Computed values

| compound | space group | system | theory | remark | result |
|---|---|---|---|---|---|
| Ta2V3Co | No. 166 | N_i (q = 0) center, simulation box of 24 atoms | LAK | - | near-Fermi-level density of states (DOS, window half-width ≈ 0.4 eV) 0.903 states/eV per atom |
| MnFe2Si | Fm-3m | Lu substituting for Mn, 1 in 8 | PBEsol | - | near-Fermi-level density of states (DOS, window half-width ≈ 0.4 eV) 0.732 states/eV per atom; spin polarisation near the Fermi level 74.53 %; net spin magnetisation per cell 20 μ_B; largest on-site spin moment 2.482 μ_B |
| SrRhGa3 | No. 107 | - | HSEsol | - | near-Fermi-level density of states (DOS, window half-width ≈ 0.2 eV) 0.445 states/eV per atom |
| MnAu2Ag6 | C2/m | - | SevenNet-l3i5 (machine-learned potential) | - | formation energy 0.0 eV per atom |
| In5Ga3Se5S3 | No. 8 | Cd_In center (site 3 of 5), 20% Cd doping | LDA | - | computed energy of the lowest unoccupied state relative to the highest occupied state 0.000 eV |
| LuTaO4 | P2/c | Ir substituting for Lu, 1 in 4 | LDA | doubtful: it includes the strain energy of another functional's geometry | substitution energy E_sub 8.9 eV |
| alpha-CaB2H8 | No. 70 | - | r2SCAN | - | lattice parameter a 7.368 angstrom; unit-cell parameter b 8.714 angstrom; unit-cell edge length c 12.89 angstrom |
| Mg3La3AuIn2 | P31m | - | AM05 | - | near-Fermi-level density of states (DOS, window half-width ≈ 0.4 eV) 0.861 states/eV per atom |